Formula & Symmetry & Case & Method & Remark & Result \\
\hline
tetragonal Ni$_6$HfSb & P4/mmm & - & PBEsol+DMFT & - & largest screened d-shell local moment in the paramagnetic phase 0.063 μB; highest instantaneous on-site magnetic moment of the d electrons 1.019 μB; QP mass enhancement 1.343 \\
triclinic Nb$_{16}$Hf$_2$C$_{15}$ & P1 & close pair & HSE06 & doubtful: it includes the strain energy of another functional's geometry & pair binding energy (negative = bound) 0.139 eV \\
monoclinic Pb$_4$TeSO$_{10}$ & Cm & - & r2SCAN+rVV10 & - & orientationally averaged effective hole mass (harmonic average) 1.719 m₀ \\
tetragonal BiAg$_2$BaAs & P4/nmm & substitutional Rb impurity at the Ba site ($\mathrm{Rb_{Ba}}$), 1 in 8 & r²SCAN & - & DOS near E$_F$ (about ±0.4 eV) 0.279 states/eV per atom \\
Y5PtZn4 & P4/mmm & (110) surface, 5.0 Å film & HSE06 & - & workfunction 3.32 eV \\
Si6CGe5 & C222 & neutral Si vacancy (next to 1 C), 24-atom cell & mBEEF & - & theoretical energy gap between occupied and unoccupied states 0.000 eV \\
tetragonal Sc$_4$GeS$_3$(100) surface & I4/mmm & 13.1 Å film & SevenNet-0 (machine-learned potential) & - & specific surface energy 0.50 J/m2 \\
In2AlNP2 & Imm2 & - & HSE06 & - & theoretical E$_{gap}$ 0.72 eV \\